When the band of the C-C stretch of CH3 bonded to C (mixed with the C-C stretch of CH2 bonded to C and Si; one mode per cell) at the reacting site after the step O-H* + Si(nPr)(OMe)3 → O-Si(nPr)(OMe)2* + MeOH on amorphous SiO2 with 4.1 OH per nm² (1.5 nm² cell) is calculated with r²SCAN+rVV10 (remark: such values missed their lab check in r2SCAN+rVV10; one small patch, and a learned potential made the glass; the product may have lower forms), the harmonic wavenumber is 1047 cm-1 and the harmonic wavenumber with D in place of H is 866 cm-1.
We ran HSE06 on r²SCAN geometries on a Zn atom (bonded to 5 O and 1 H; to 6 O without the defect; 2.17 Å from the defect) at interstitial H (charge -1; as H on metal; nearest metals Ga at 1.5 Å, Zn at 2.2 Å, Ga at 2.7 Å, Ga at 3.0 Å and Ga at 3.3 Å) in amorphous gallium zinc oxide with an atomic Ga:Zn ratio of 5:1 (remark: such values missed their lab check; a learned potential made the glass; usually not the lowest form at this charge; includes a lasting rearrangement of the glass; the sign means little, as η is near 1) and found that its quadrupole coupling C_Q of ⁶⁷Zn is -13.6 MHz.
We ran r²SCAN on an O atom (bonded to 1 Ga and 2 Zn; to 1 Ga and 3 Zn without the defect; 2.87 Å from the defect) at an O vacancy (charge 0; the missing O was bonded to 1 Ga and 2 Zn; nearest metals Zn at 1.6 Å, Zn at 1.6 Å, Ga at 1.6 Å, Zn at 3.2 Å and Zn at 3.4 Å) in amorphous gallium zinc oxide with an atomic Ga:Zn ratio of 1:5 (remark: such values missed their lab check; a learned potential made the glass; the sign means little, as η is near 1) and found that its quadrupole coupling C_Q of ¹⁷O is 4.59 MHz and its field-gradient asymmetry η is 0.94.
When Rh on the Al site (Rh_Al) in corundum (Al2O3) (charge +1, spin 1/2, about C1 symmetry, nucleus: O with 3 Al at 1.89 to 2.05 Å and 1 Rh at 1.97 Å, 1.97 Å from the atom with the most spin) is calculated with HSE, the principal ¹⁷O hyperfine value (smallest in size) is 2.53 MHz, the principal ¹⁷O hyperfine value (middle in size) is 4.59 MHz, the principal ¹⁷O hyperfine value (largest in size) is -14.8 MHz and the core-polarization part of the isotropic ¹⁷O hyperfine coupling is 3.31 MHz.